{"formula": "surface-fluorinated monoclinic HfO2(001) bearing 7.6 bridging fluorine atoms per square nanometer", "case": "surface Hf atom (bonded to 4 O and 2 F, and to O of the adsorbate; 1.0 Å below the adsorbate-free surface's top heavy atom) beside intact adsorbed EtOH, 0.95 nm⁻² coverage", "xc": "r2SCAN+rVV10", "remark": "one of several forms of this termination; the surface is metastable, as it has a lower form", "shortest Hf-O bond distance [Å]": 1.94, "longest Hf-O bond distance [Å]": 2.26, "shortest Hf-F bond distance [Å]": 2.10, "longest Hf-F bond distance [Å]": 2.17, "interatomic distance of the Hf-O bond (substrate to adsorbate) [Å]": 2.23}